Computed values

In2GaP2Bi (Cm) by r²SCAN => D(E) averaged from about 0.2 eV below to about 0.2 eV above E<sub>F</sub> 0.028 states/eV per atom
W3As4 (I4/mmm) by r²SCAN => D(E) averaged from about 0.2 eV below to about 0.2 eV above E<sub>F</sub> 0.522 states/eV per atom